| formula | symmetry | theory | remark | result |
|---|---|---|---|---|
| NbAu2Zn | P4/mmm, No. 123 | DFT (r2SCAN) | - | intensity reflection coefficient at 450 nm 47 %; intensity reflection coefficient at 550 nm 53 %; intensity reflection coefficient at 633 nm 53 %; intensity reflection coefficient at 650 nm 55 % |
| La2Ru5Ga9 | I4/mmm, No. 139 | DFT (r2SCAN) | - | L* (CIELAB colour) 75; CIELAB red-green coordinate a* 1; yellowness (b*) 3; chroma in the CIE L*a*b* colour space 3 |
| Fe7Ni5 | Cmmm, No. 65 | DFT (r2SCAN) | metallic, and in good metals electrons carry most of the heat | B/G ratio 2.95; compressional wave velocity 5.72 km/s; transverse speed of sound 2.76 km/s; mean sound velocity vm 3.11 km/s; θD 410 K; lower limit of lattice thermal conductivity 1.2 W/(m·K) |
| WRu3 | P63/mmc, No. 194 | DFT (r2SCAN) | - | small-sphere absorption in water over the 400–700 nm range 6.6 μm²/μm³; small-sphere absorption in water over the 700–1350 nm range 3.4 μm²/μm³ |
| K2Sn3Cl8 | C2/m, No. 12 | r²SCAN+rVV10 | - | electron effective mass for density of states calculations 1.0 m0; effective DOS Nc (T = 300 K) 2.6e+19 cm⁻³; energy separation to the next conduction band 0.35 eV; mh* 6.3 m0; mh* (DOS) 11 m0; effective density of states in the valence band at room temperature 8.8e+20 cm⁻³ |
| BaNi4Sb12 | Im-3, No. 204 | DFT (r2SCAN) | - | calculated band-gap energy 0.00 eV |
| TiAuZn2 | F-43m, No. 216 | DFT (r2SCAN) | - | interband ε2 at 3 eV 10; interband ε2 at 5 eV 15 |
| Bi3AsS6 | P21/m, No. 11 | r²SCAN+rVV10 | - | electron occupation of the 3p subshell per sulfur atom 4.6; DOS-weighted average of E − E_VBM over occupied S 3p states -2.43 eV |
| YAlGe | I4/mmm, No. 139 | DFT (r2SCAN) | - | L* (CIELAB colour) 76; CIELAB red-green coordinate a* 3; yellowness (b*) 1; chroma in the CIE L*a*b* colour space 3 |
| SrMgPt2Ga2 | P-3m1, No. 164 | DFT (r2SCAN) | - | width of the photon-energy range with hyperbolic dispersion 0.39 eV; average imaginary part of the interband relative permittivity (800–2500 nm) 16 |
| Ba2GdTaO6 | C2/m, No. 12 | DFT (r2SCAN) | - | electron occupation of the 5p subshell per barium atom 5.9; DOS-weighted average of E − E_VBM over occupied Ba 5p states -10.78 eV; electron occupation of the 5d subshell per gadolinium atom 1.3; DOS-weighted average of E − E_VBM over occupied Gd 5d states -2.44 eV; electron occupation of the 4f subshell per gadolinium atom 7.1; DOS-weighted average of E − E_VBM over occupied Gd 4f states -1.81 eV |
| BaP2TeS8 | R-3, No. 148 | hybrid DFT (HSE06) | - | calculated band-gap energy 1.90 eV |
| SrPtZn2 | R-3m, No. 166 | DFT (r2SCAN) | - | interband ε2 at 3 eV 6.5; interband ε2 at 5 eV 4.4 |
| V2WIr3 | P4/mmm | DFT (r2SCAN) | - | Drude plasma frequency 6.69 eV; √⟨v_F²⟩ 5.30 ×10⁵ m/s; figure of merit ρ0λ 6.47 ×10⁻¹⁶ Ω m²; min. plasma freq. 5.74 eV; Drude plasma energy (maximum over directions) 7.11 eV; best-axis ρλ 5.40 ×10⁻¹⁶ Ω m² |
| PaBr4F | I4/m, No. 87 | r²SCAN+rVV10 | - | cell volume per atom 32.5 Å³/atom |
| Ca3AgAu3 | Imm2 | DFT (r2SCAN) | - | shear modulus μ 19.1 GPa; E-modulus 51.1 GPa; ν 0.34; calculated density 7.89 g/cm3; bulk modulus of elasticity 50.7 GPa; universal elastic anisotropy (AU) 0.83 |